Computed values

Formula; Symmetry; System; Functional; Remark; Result; experiment
Mg2BrCl3; Pm; -; PBE+D3(BJ); -; "crystal density 2.798 g/cc; mean nearest-neighbor separation 2.530 Å"; -
BiNi2Sn; No. 187; on the lattice of Cu2SnBi; PBEsol; -; "mean nearest-neighbor separation 2.611 Å; mean distance between the nickel site and the 8 closest atoms 2.698 Å"; -
Heusler GeMnNi2; -; -; SevenNet-0 (machine-learned potential); -; atomic volume 12.2 Å³ per atom; -
CaGeHgSe3; No. 174; -; GW (G0W0 from PBE); -; calculated VBM–CBM gap 1.53 eV; -
AgCoZn2; No. 123; -1% biaxial strain in the (001) plane; PET-MAD-S 1.6 (machine-learned potential); without LO-TO splitting; ω_max(Γ) 246 cm⁻¹; -
BaCd; No. 221; -; PBE; without LO-TO splitting; ω_max(Γ) 81 cm⁻¹; -
MnNaO2; No. 2; at 4.5 GPa; AM05; doubtful; direction-averaged hole mass m_h (harmonic mean) 2.958 m_0; -
double perovskite Cs2InBiBr6; Fm-3m; -; PBEsol; -; calculated E_g (direct) 0.324 eV; -
Co2NiRh; No. 25; -; revPBE; -; net magnetization 1.26 μB/atom; -
ZrPI; P3m1; -; PBE+D3(BJ); -; formation energy from the elements -0.95 eV/atom; -
BaCaOS; No. 63; -; MACE-MPA-0 (machine-learned potential); without LO-TO splitting; ω_max(Γ) 546 cm⁻¹; -
Ag2Sb2S3Te3; Cm; -; PBE+D3(BJ); doubtful: it includes the strain energy of another functional's geometry; formation energy from the elements 0.03 eV/atom; -
orthorhombic GeN2Zn; No. 33; -1.5% biaxial strain in the (001) plane; HSE06@PBE; -; calculated VBM–CBM gap 3.23 eV; GeN2Zn (Pna21): band gap = 3.4 eV (vapor-liquid-solid grown, photoluminescence)
AlGaSb2; No. 160; -; PBE; -; "C33 94.95 GPa; C44 25.54 GPa; Poisson's ratio (Hill) 0.244; calculated Vickers hardness (empirical relation) 4.342 GPa; speed of sound (longitudinal, polycrystalline) 4.260 km/s; isotropic aggregate V_S 2.478 km/s"; Al0.5Ga0.5Sb (alloy, F-43m): Knoop hardness = 335 kgf/mm² (polycrystal)
HfO6Pb2Sn; No. 225; -; PBE; -; calculated VBM–CBM gap 2.56 eV; -
O6PbSn2Zr; No. 225; -; HSE06@PBE; -; calculated VBM–CBM gap 2.86 eV; -